Simulation summary

1. wurtzite Al$_{0.67}$Sc$_{0.33}$N(0001) capacitor with short-circuited Al(111) electrodes, 8 cation planes thick, ordered alloy with zigzag chains of the rarer cation, fcc Al strained to fit the film, abrupt single-domain model, polarized from bottom to top, with one N vacancy in the layer of cation plane 6 from the bottom, one per 55 Å², neutral cell: PBEsol on r2SCAN+rVV10 geometries (remark: not checked against measurements; an electrode reconstructed) uncorrected E$_{vac}$ relative to N$_2$ at 0 K 4.36 eV